Calculated properties

Mn2Zn in I4/mmm
functional: r2SCAN meta-GGA
largest atom-resolved magnetic moment: 3.72 Bohr magnetons
J_s: 0.00 T
magnitude of the spin polarization at the Fermi level: 0.0 %
E(lowest non-FM order) − E(FM): -100 meV per magnetic atom

cesium cadmium technetium chloride Cs₂CdTcCl₆ in Fm3̄m, #225
functional: r2SCAN+rVV10
largest atom-resolved magnetic moment: 3.67 Bohr magnetons
J_s: 0.00 T
E(lowest non-FM order) − E(FM): -62 meV per magnetic atom

sodium rhodium oxide NaRh₂O₄ in Fd3̄m, #227
functional: r2SCAN meta-GGA
remark: the magnetic order is undecided
largest atom-resolved magnetic moment: 0.26 Bohr magnetons
J_s: 0.14 T
magnitude of the spin polarization at the Fermi level: 70 %
E(lowest non-FM order) − E(FM): 0.0 meV per magnetic atom

Li-Sr-Pt compound LiSr₂Pt₃ in R3̄m, #166
functional: rev-vdW-DF2
magnetic moment per atom: 0.00 Bohr magnetons per atom

LiEu2AlO4 in P21/m
functional: GGA-PBE
mass per unit volume: 6.36 g/cm³
decomposition energy ΔE_d (compound minus competing phases): 74 meV/atom
cohesive energy of the solid: 5.36 eV atom⁻¹
density of states at the Fermi energy: 0.10 per eV per atom

hafnium zirconium boride Hf₂ZrB₆ in P6₃/mmc, #194
functional: r2SCAN meta-GGA
bulk modulus K: 252 GPa

K₂GeO₃ in Cmc2₁, #36
functional: r2SCAN+U
magnetic moment per atom: 0.00 Bohr magnetons per atom

Ag-Al compound Ag₃Al in Pm3̄m, #221, (221) slab
functional: r2SCAN meta-GGA
specific surface energy: 1.05 J m⁻²

lithium palladium fluoride LiPd₂F₅ in C222₁, #20
functional: r2SCAN meta-GGA
average volume per atom: 12.3 A^3/atom

Lu-Hf-Re-Al compound Lu₂HfRe₅Al in P3̄m1, #164
functional: r2SCAN meta-GGA
magnetic moment per atom: 0.00 Bohr magnetons per atom

KRhC₂N₂ in Cmcm, #63
functional: r2SCAN meta-GGA
magnetic moment per atom: 0.00 Bohr magnetons per atom

manganese vanadium oxide Mn₂VO₆ in P1̄, #2
functional: r2SCAN+U
magnetic moment per atom: 0.00 Bohr magnetons per atom

layered LiFeO2 in R-3m
functional: HSE06 hybrid DFT
band gap narrowing due to parallel spin alignment (HSE06): 0.18 eV
HSE06 energy gap of the FM spin configuration: 2.61 eV

thallium scandium fluoride TlScF₄ in P4/mbm, #127
functional: r2SCAN+rVV10
average volume per atom: 16.3 A^3/atom

RhBiAs in P21/c
functional: r2SCAN meta-GGA
mass per unit volume: 10.20 g/cm³
decomposition energy ΔE_d (compound minus competing phases): -19 meV/atom
cohesive energy of the solid: 3.94 eV atom⁻¹
density of states at the Fermi energy: 0.06 per eV per atom

namansilite (MnNaSi₂O₆)
functional: r2SCAN+U
largest atom-resolved magnetic moment: 3.34 Bohr magnetons
J_s: 0.44 T
E(lowest non-FM order) − E(FM): 2 meV per magnetic atom

Li₄GeO₄ in Cmcm, #63
functional: a fit to the RPA's screening (on r2SCAN's bands)
reciprocal screening length: 1.37 Å⁻¹

LaPTe in P21/m
functional: HSE06 hybrid DFT
magnetic moment per atom: 0.00 Bohr magnetons per atom

lead hafnium oxide PbHfO₄ in P2₁2₁2, #18
functional: r2SCAN meta-GGA
E_form: -2.35 eV atom⁻¹

LiCo2 in Fd-3m
functional: GGA-PBE
E_form: 0.17 eV atom⁻¹

Ge₄P₃H₇ in P1, #1
functional: r2SCAN meta-GGA
E_form: 0.00 eV atom⁻¹

Ti-Co compound Ti₂Co in I4/mcm, #140
functional: r2SCAN meta-GGA
mass per unit volume: 5.82 g/cm³
cohesive energy of the solid: 4.87 eV atom⁻¹
density of states at the Fermi energy: 1.137 per eV per atom

lutetium tantalum oxide LuTaO₄ in I4₁/a, #88
functional: r2SCAN meta-GGA
E_form: -3.51 eV atom⁻¹

alpha-W2C in P-3m1
functional: r2SCAN meta-GGA
E_form: 0.07 eV atom⁻¹
measured: formation enthalpy -26.4 kJ/mol (298 K)